First-principles data

| Formula | System | Method | Remark | Result |
|---|---|---|---|---|
| amorphous indium-gallium oxide (1:1 In:Ga) | Ga atom (bonded to 4 O; 2.53 Å from the defect) at an O vacancy with one H 2.1 Å away (charge -1; as H on metal; the missing O was bonded to 1 In and 2 Ga; the metals nearest to the vacant site are Ga at 1.4 Å, In at 1.7 Å, Ga at 2.5 Å, Ga at 3.4 Å and Ga at 3.4 Å) | r2SCAN | not checked against measurements; a learned potential made the glass; the structure isn't a minimum in HSE06; metals trap two of the electrons, and in HSE06 such forms are almost never as stable as charge +1; without the cell's charged background, about 0.2 eV higher per unit of positive charge; with the core hole its sign may differ | initial-state Ga 1s binding-energy shift (relative to its element's mean in the defect-free film) -0.01 eV; initial-state Ga 1s binding-energy shift (relative to the same atom without the defect) -0.02 eV |
| pristine Mo(110) | ordered monolayer of the carboxylic acid C12H25NO2 (R-COOH → RCOO* + ½ H2, R = 11-aminoundecyl), coverage 3.58 molecules nm⁻², 1 per surface cell | optB88-vdW on rev-vdW-DF2 geometries | this kind of calculation missed its lab check; such changes were mostly too negative; noisy by about 0.05 eV; a carboxylate has bent over, and binds through its carbon too | change in work function on coating -1.70 eV |